* Hf4CuP (101) surface (P4/mcc), 8.1 Å thick: r²SCAN mean distance to the nearest neighbour 2.638 Å, distance between the film's outermost nuclei 6.520 Å, shortest distance between two atoms 2.540 Å
* ZrRu2Si2 (100) surface (I4/mmm), 4.1 Å thick: vdW-DF2 work function 4.98 eV
* Rb2ZnGe (Cmcm), neutral Zn-on-Ge antisite, 32-atom cell: HSE06 (remark: doubtful) computed widest gap near the Fermi level 0.276 eV
* NiCuAl2 (Fm-3m), (110) surface, 10.3 Å film: LDA work function 4.84 eV
* WRh5 (Amm2), neutral vacancy on the Rh sublattice (site 5 of 5), cell size N_atoms = 36: HSE06 density of states within about 0.4 eV of the Fermi level 0.777 states/eV per atom
* Ta2WB6 (R-3m): LDA energy of formation -0.57 eV per atom
* FeZn2Al6 (P31m), Cd substitutional on Zn, 1 out of 12: r²SCAN lattice constant a 7.111 Å, lattice constant c 3.032 Å, mean distance from the doped site to its 11 nearest neighbours 2.824 Å, change in volume per atom 1.119 %
* SrCuO2 (Cmcm), W substitutional on Cu, 1 out of 8: mBEEF (remark: doubtful: it includes the strain energy of another functional's geometry) substitution energy -0.75 eV
* CaNi4Si6 (001) surface (I-42m), 4.2 Å thick: r²SCAN work function 4.89 eV
* Ti3Pd5 (P4/mmm), Nb substitutional on Ti (next to 9 Pd and 5 Ti), 1 out of 12: r²SCAN lattice constant a 3.286 Å, lattice constant c 11.43 Å, mean distance from the doped site to its 14 nearest neighbours 2.932 Å, change in volume per atom 0.482 %
* Zr3As2 (001) surface (Pnma), 10.1 Å thick: r²SCAN work function 3.93 eV
* Hf2Si, (100) thin film, thickness ≈ 10 Å, Nb substituted for the outermost Hf: WC computed band gap 0.00 eV
* LaPd4P2 (P42/mnm), Te substituting for P, 1 in 8: optB88-vdW density of states within about 0.4 eV of the Fermi level 0.618 states/eV per atom
* WPt6Au (P4/mmm), Cu substitutional on Au, 1 out of 4: r2SCAN+SOC (remark: doubtful: it includes the strain energy of another functional's geometry) substitution energy -0.43 eV
* SrMoF6 (Fm-3m): r²SCAN lattice constant a 8.735 Å, density 2.966 g/cm³, mean distance to the nearest neighbour 2.014 Å, shortest distance between two atoms 1.958 Å
* MgS (P63mc), (10-10) surface, 6.9 Å film: PET-OMat-S (machine-learned potential) surface energy 0.57 J/m²
* Fe2PtPd (P4/mmm), (110) surface, 9.5 Å film: HSE06 (remark: doubtful: the run may have ended in a false, metastable or unconverged electronic or spin state) net moment 1.85 μB per atom
* NaHF2 (001) surface (Pnnm), 6.9 Å thick: HSE06 computed band gap 8.68 eV
* Ag6SiSO8 (I41/amd), Cd substitutional on Ag (4-fold site), 1 out of 12: r²SCAN computed widest gap near the Fermi level 0.879 eV, computed gap between filled and empty levels 0.000 eV
* Fe2NiPt4In (Fmmm): MACE-MPA-0 (machine-learned potential) shear modulus (Hill average) 66.87 GPa, Young's modulus (Hill average) 179.3 GPa, highest zone-centre vibration of the computed cell 210.2 cm⁻¹, energy of mixing from Fe3Pt4In and Ni3Pt4In in the Pmmm structure -25.54 meV/atom, Poisson's ratio (Hill average) 0.340, longitudinal speed of sound in a polycrystal 4.318 km/s
* HfCo6Zn5, (010) thin film, thickness ≈ 12 Å, indexed as {110} in the underlying cubic cell, In substituted for the outermost Zn: HSE06 (remark: doubtful) net moment 0.68 μB per atom
* MgNbGa2 (P4/mmm), neutral Mg vacancy, 32-atom cell: HISS density of states within about 0.4 eV of the Fermi level 0.305 states/eV per atom
* InSbTe2 (11-20) surface (R3m), 6.4 Å thick: sX-LDA (remark: doubtful: the gap is so narrow that the bands may be crossed or inverted) computed band gap 0.12 eV
* YZnPS, As substitutional on S in a sheet, 1 out of 8: HISS (remark: doubtful) ionization potential 6.68 eV
* Ca2Rh4NiB4 (Fmmm), Co substitutional on Rh (site 1 of 2), 1 out of 12: r2SCAN+rVV10 (remark: doubtful: the average over energy may be far from the value at the Fermi level itself, and can even change the other way) density of states within about 0.4 eV of the Fermi level 0.189 states/eV per atom
* Ti6CSb (R-3), Bi substitutional on Sb, 1 out of 4: HSE06 substitution energy 1.04 eV
* Cs2ThCl6 (P-3m1), neutral native Cl interstitial, 27-atom supercell, referenced to the pure elements: r²SCAN defect formation energy 1.29 eV
* ilmenite ZnSnO3, Ta substitutional on Zn, 1 out of 8: optB88-vdW (remark: doubtful: it includes the strain energy of another functional's geometry) substitution energy -1.83 eV
* Y2TaNbN4O2 (C2): LDA (remark: doubtful: it includes the strain energy of another functional's geometry) energy of formation -2.26 eV per atom
* RuCo2Ni (11-20) surface (R3m), 6.3 Å thick: HSE06 (remark: doubtful: the run may have ended in a false, metastable or unconverged electronic or spin state) density of states within about 0.2 eV of the Fermi level 0.272 states/eV per atom, spin polarisation near the Fermi level -16.36 %, largest spin moment on one atom 2.241 μB
* Co2AgAl (11-20) surface (P3m1), 8.1 Å thick: HSE06 computed band gap 0.00 eV
* Fe2Pt3Ni4 (C2/m): PBEsol net moment 1.04 μB per atom